First-principles data

crystal; symmetry; case; theory; result
NiCu₂Al; I4̄m2; neutral aluminum-on-nickel antisite defect, cell size N_atoms = 32; HSE06; density of states within about 0.4 eV of the Fermi level 0.287 states/eV per atom
Mg₈ScPt₆; R3̄; neutral magnesium vacancy (11-fold site), cell size N_atoms = 30; HSE06; density of states within about 0.4 eV of the Fermi level 0.320 states/eV per atom
La₄SnSb₂; I4̄2d; indium dopant on a tin site, 1 out of 4; PBEsol; density of states within about 0.4 eV of the Fermi level 0.866 states/eV per atom
ZrNiCu₄; F4̄3m; -; HSE06; density of states within about 0.4 eV of the Fermi level 0.319 states/eV per atom
Mg₃HfZr₁₂; P4/mmm; -; HSE06; density of states within about 0.4 eV of the Fermi level 0.857 states/eV per atom
Ca2MgCu3As4; P-4m2; -; PBEsol; density of states within about 0.4 eV of the Fermi level 0.137 states/eV per atom
Ba₄Ag₃Cu; Pmm2; -; vdW-DF2; density of states within about 0.4 eV of the Fermi level 0.781 states/eV per atom
Ti₂AgAl₃; R3̄m; mercury dopant on an aluminum site, 1 out of 12; rMS-RPBEl; "density of states within about 0.4 eV of the Fermi level 0.566 states/eV per atom; spin polarisation near the Fermi level -27.53 %; net spin moment of the cell 7.933 μB; largest spin moment on one atom 0.859 μB"
TiRhAl₅; P4/mmm; -; LDA; density of states within about 0.4 eV of the Fermi level 0.406 states/eV per atom
Mg3Pt12Au; P4/mmm; Li substituting for Mg (site 1 of 2), 1 in 6; BEEF-vdW; density of states within about 0.4 eV of the Fermi level 0.859 states/eV per atom
NbMo3SSe7; P3m1; neutral Cu interstitial, 36-atom cell; HSE06; density of states within about 0.4 eV of the Fermi level 0.195 states/eV per atom
LiRuO3; C2/m; -; HISS; density of states within about 0.4 eV of the Fermi level 0.226 states/eV per atom
Ru₇Co₃; P6̄m2; -; HSE06; "density of states within about 0.4 eV of the Fermi level 0.636 states/eV per atom; spin polarisation near the Fermi level -1.20 %; largest spin moment on one atom 2.276 μB"
Mo₃ReS₄Se₄; Pmm2; neutral selenium vacancy (next to 3 Mo), cell size N_atoms = 24; r2SCAN+rVV10; density of states within about 0.4 eV of the Fermi level 0.322 states/eV per atom
La₄PdAg₃; Pmm2; neutral silver vacancy (site 3 of 3), cell size N_atoms = 32; r²SCAN; density of states within about 0.4 eV of the Fermi level 0.986 states/eV per atom
Zr₂Ti₃VC₆; P4/mmm; tantalum dopant on a zirconium site, 1 out of 8; r2SCAN+SOC; density of states within about 0.4 eV of the Fermi level 0.269 states/eV per atom
La₈Sn₅P; I4̄; neutral lanthanum vacancy (9-fold site), cell size N_atoms = 28; HSE06; density of states within about 0.4 eV of the Fermi level 0.412 states/eV per atom
Ti₂VFe; P4/mmm; tantalum dopant on a vanadium site, 1 out of 8; HSE06; density of states within about 0.4 eV of the Fermi level 0.560 states/eV per atom
V6SnGe; Pm-3; Sb substituting for Sn, 1 in 4; r²SCAN; density of states within about 0.4 eV of the Fermi level 1.210 states/eV per atom
Sc₃ZrGa₁₂; P4/mmm; -; SOGGA; density of states within about 0.4 eV of the Fermi level 0.367 states/eV per atom
ordered Hf₀.₅Zr₀.₅Cr₂; F4̄3m; scandium dopant on a hafnium site, 1 out of 4; rMS-RPBEl; density of states within about 0.4 eV of the Fermi level 0.859 states/eV per atom
Mg₃Zn₂Sn; P4/mmm; neutral magnesium-on-tin antisite defect, cell size N_atoms = 54; vdW-DF3-opt1; density of states within about 0.4 eV of the Fermi level 0.368 states/eV per atom
CaPt₄P₂; P4₂/mnm; neutral phosphorus vacancy, cell size N_atoms = 28; r²SCAN; density of states within about 0.4 eV of the Fermi level 0.424 states/eV per atom
Nb3Rh; Pm-3n; Sb substituting for Nb, 1 in 24; r2SCAN+SOC; density of states within about 0.4 eV of the Fermi level 0.795 states/eV per atom